Computed values

We ran rVV10 on GeSb2Se4 (R3m) and found that its volume per atom is 27.2 Å³ per atom.
We ran DFT (LDA) on Li2MgHg (Fm-3m, no. 225) and found that its density of states within about 0.2 eV of the Fermi energy is 0.320 states/eV per atom and its average band velocity magnitude at E_F is 10.10 10⁵ m/s.
When Cs5RbI6 (P2/m) is calculated with DFT-PBE (remark: without LO-TO splitting), the top zone-centre optical mode is 69 1/cm.
We ran PET-OMat-S (machine-learned potential) on PtPdSi4 (R-3m, no. 166) and found that its K_0 is 139 GPa.
We ran DFT (r2SCAN) on Ag5Bi3Sb4 (Pmm2, no. 25) and found that its density of states within about 0.4 eV of the Fermi energy is 0.380 states/eV per atom.
We ran PBE+D3(BJ) on AlBNAs (Pmm2, no. 25) and found that its volume per atom is 13.2 Å³ per atom.
We ran TPSS on HfZrN2 (P-6m2, no. 187) (remark: doubtful: it includes the strain energy of another functional's geometry) and found that its heat of formation is -1.80 eV/atom.
We ran PET-MAD-S 1.6 (machine-learned potential) on ZrMo3N4 (P-6m2) (P3m1 order with 6% unlike pairs) and found that its volume per atom is 10.6 Å³ per atom.